First-principles data

| Crystal | Symmetry | Case | Theory | Remark | Result |
|---|---|---|---|---|---|
| 4H-silicon carbide | P6_3mc | pair made of a substitutional Ti impurity at the Si site and a Si antisite on the C site (Ti_Si–Si_C), 4H polytype, charge +1, spin 1/2, on the quasi-cubic site of C and the quasi-cubic site of Si, about C3v symmetry, nucleus: C with 4 Si at 1.97 to 2.00 Å and 1 Ti at 2.16 Å, 4.66 Å from the atom with the most spin | r2SCAN on HSE06 geometries | in a test radical the isotropic part was over 25% off the all-electron value | A_iso(¹³C) 4.95 MHz; ¹³C anisotropic hyperfine parameter b (A∥ = a + 2b) 3.32 MHz |
| C (carbon) | Fd-3m | Ir substitutional (Ir_C), charge 0, spin 1/2, about C3v symmetry, nucleus: C with 4 C at 1.49 to 1.56 Å, 2.69 Å from the atom with the most spin, mean of 3 alike | PBEsol on HSE06 geometries | - | A_iso(¹³C) 13.1 MHz; ¹³C anisotropic hyperfine parameter b (A∥ = a + 2b) 1.60 MHz; integrated spin magnetization in the atom's Voronoi volume 0.022 electrons |